Simulation summary

Task: estimate the SevenNet-l3i5+D3(BJ) (machine-learned potential) result for As2 O8 Si1 Sr1 (space group No. 12).
Answer: Hill-averaged shear modulus G$_H$ 51.84 GPa, Young's modulus (Voigt–Reuss–Hill average) 125.9 GPa, isotropic Poisson ratio (VRH) 0.215, longitudinal sound velocity v$_l$ (polycrystalline) 5.765 km/s, polycrystalline transverse sound velocity 3.475 km/s and Debye temperature from elastic constants 490.5 K

Q: What does r2SCAN+rVV10 give for a (110)-oriented Mn1 Nb1 Ru1 Ti1 surface (space group No. 99) (19.3 Å film)?
A: The specific surface energy is 3.15 J m⁻².

Q: What does DFT-HSE06 give for Pt3Ag5 (space group Cmmm)?
A: The Debye temperature from elastic constants is 216.3 K.

Task: estimate the PET-MAD-S 1.6 (machine-learned potential) result for a neutral Pd vacancy in Sc2PdAg (space group Fm-3m) (32-atom cell, from the pure elements).
Answer: defect formation enthalpy ΔH$_f$ 2.58 eV

Task: estimate the DFT (LDA) result for Fe3 Sn4 (space group No. 12).
Answer: D(E) averaged from about 0.4 eV below to about 0.4 eV above E$_F$ 0.771 states/eV per atom and maximum spin magnetic moment on a single atom 1.887 Bohr magnetons

Q: What does DFT-r2SCAN give for a (101)-oriented Pt1 Ta1 surface (space group No. 123) (4.6 Å film)?
A: The specific surface energy is 2.23 J m⁻².

Q: What does vdW-DF3-opt1 give for Al2 Au7 Mg1 (space group No. 139)?
A: The D(E) averaged from about 0.2 eV below to about 0.2 eV above E$_F$ is 0.292 states/eV per atom.

Task: estimate the DFT-PBEsol result for Ba1 In2 Ir4 Sn4 (space group No. 121) (remark: without LO-TO splitting).
Answer: highest-frequency Γ mode without LO–TO splitting 235 1/cm

Q: What does SevenNet-0 (machine-learned potential) give for a neutral v$_{\mathrm{Cu}}$ center (site 5 of 5) in Cu14 In1 Zn1 (space group No. 123) (32-atom cell, from the pure elements)?
A: The defect formation enthalpy ΔH$_f$ is 0.71 eV.

Q: What does DFT (LDA) give for a nanosheet of SiC (silicon carbide) (space group No. 160) (2 layers) (remark: doubtful)?
A: The effective mass of electrons is 0.73 m_0.

Task: estimate the AM05 result for the (101) surface of CsHS (space group I4/m) (6.0 Å film).
Answer: electron affinity 0.38 eV

Q: What does DFT-PBEsol give for a (10$\bar{1}$0)-oriented Co1 Ge1 Sc1 surface (space group No. 189) (5.5 Å film)?
A: The mean nearest-neighbour distance is 2.486 angstrom, the slab thickness d between the centres of the outermost atoms is 4.535 angstrom and the shortest interatomic contact is 2.392 angstrom.

Q: What does r2SCAN+SOC give for the (10-10) surface of Mg3IrCu2 (space group P-3m1) (3.8 Å film) (remark: doubtful)?
A: The D(E) averaged from about 0.2 eV below to about 0.2 eV above E$_F$ is 0.333 states/eV per atom.

Q: What does DFT-PBEsol give for a (100)-oriented Au1 Pt1 Ti1 surface (space group No. 129) (10.1 Å film)?
A: The D(E) averaged from about 0.2 eV below to about 0.2 eV above E$_F$ is 0.783 states/eV per atom.

Q: What does DFT-r2SCAN give for Ag2 Ca3 Zn1 (space group No. 12)?
A: The D(E) averaged from about 0.4 eV below to about 0.4 eV above E$_F$ is 0.680 states/eV per atom.

Q: What does DFT (LDA) give for Ga2 S1 Se2 (space group No. 8) (remark: doubtful: it includes the strain energy of another functional's geometry)?
A: The ΔE$_f$ is -0.59 eV/atom.